{"compound": "Ba2CuZnSn2", "space_group": "P-6m2, No. 187", "method": "r²SCAN", "shear modulus G [GPa]": 24.3, "modulus of elasticity in tension [GPa]": 60.9, "Poisson's coefficient ν": 0.25, "crystal density [g cm⁻³]": 5.71, "bulk modulus [GPa]": 40.7, "AU": 0.10}